a shorted capacitor of polar (Pca21) Hf0.5Zr0.5O2 (111) between Ru(0001) electrodes, 6 cation planes thick, ordered alloy, hcp Ru strained to fit the film, abrupt single-domain model, polarization counted from cubic fluorite, with 1/2 O added and 1/2 H added for each outermost cation at its top interface, polarized away from the top interface / PBEsol with a finer k-mesh on r2SCAN+rVV10 geometries (remark: the same calculation in HSE06 missed its lab check) / electron barrier (interface that the polarization points away from): 2.01 eV / electron barrier (interface that the polarization points toward): 1.79 eV / hole barrier (interface that the polarization points away from): 2.01 eV / hole barrier (interface that the polarization points toward): 2.23 eV
wurtzite AlN, V_Al-V_N associate, charge -2, atom: Al with 3 N at 1.90 to 1.91 Å, 1.8 Å from the defect / PBEsol ΔSCF on r2SCAN geometries (remark: such values missed their lab check, which had only other elements) / core-level Al 2p binding-energy shift (relative to the perfect crystal): -0.64 eV